Simulation summary

At the r²SCAN level, Hf9HgSn2 (P42/mmc) shows a density of 13.23 g/cm³, a decomposition energy (negative if stable) of 40 meV per atom, an E$_{coh}$ of 5.55 eV/atom and a DOS(E$_{F}$) of 0.82 per eV per atom.
At the r²SCAN level, W$_{3}$Mn$_{2}$Al (P$\bar{3}$m1) shows a density of 12.93 g/cm³, a decomposition energy (negative if stable) of 121 meV per atom, an E$_{coh}$ of 5.65 eV/atom and a DOS(E$_{F}$) of 0.27 per eV per atom.
At the r²SCAN level, LaReN$_{2}$ (P4/mmm) shows a density of 10.32 g/cm³, a decomposition energy (negative if stable) of -18 meV per atom, an E$_{coh}$ of 6.32 eV/atom and a DOS(E$_{F}$) of 0.33 per eV per atom.
According to r²SCAN, Zr$_{4}$W$_{2}$GaB$_{10}$ (P$\bar{6}$m2) has a density of 8.35 g/cm³, an E$_{coh}$ of 6.87 eV/atom and a DOS(E$_{F}$) of 0.23 per eV per atom.
At the r2SCAN+rVV10 level, B4C (Cm) shows a density of 2.55 g/cm³, a decomposition energy (negative if stable) of -44 meV per atom and an E$_{coh}$ of 6.69 eV/atom. In the lab, B4C (R-3m) shows a density of 2.52 g/cm³ (pore-free). In the lab, B4C (rhombohedral, R-3m) shows a cohesive energy of 6.36 eV per atom (atomization energy from thermochemical data at 298 K).
At the r²SCAN level, Mn$_{2}$VAl (Fm$\bar{3}$m) shows a density of 5.62 g/cm³, a decomposition energy (negative if stable) of -32 meV per atom, an E$_{coh}$ of 4.04 eV/atom and a DOS(E$_{F}$) of 0.42 per eV per atom.
At the r²SCAN level, YBiHf$_{2}$O$_{8}$ (P2) shows a density of 8.36 g/cm³ and an E$_{coh}$ of 6.45 eV/atom.
At the GGA-PBEsol level, antiperovskite Ca3SnO (Pm-3m) shows a density of 3.89 g/cm³, a decomposition energy (negative if stable) of -68 meV per atom and a DOS(E$_{F}$) of 0.01 per eV per atom.